Computed values

We ran optB88-vdW//r2SCAN+rVV10 on (cyclopentadienyl)trimethoxohafnium adsorbed on a full inhibitor layer of (dimethylamino)trimethylsilane (bound by SiMe3(NMe2) + H* → SiC3H9* + C2H7N; 2.8 per nm²), less one molecule per cell, on amorphous SiO2 with 4.1 OH per 100 Å² of surface (in-plane cell area 1.45 nm²) (remark: not checked against measurements; one patch of a glass that a learned potential made; the slab has a lower form) and found that its adsorption energy for molecular (undissociated) adsorption, negative if favorable is -0.98 eV.